When CaCr2PAs (I4mm, no. 107) is calculated with MACE-MPA-0 (machine-learned potential) (remark: doubtful: it relaxed to a cell whose proportions differ from the given one's by over 8%; without LO-TO splitting), the highest zone-center phonon frequency is 293 cm⁻¹.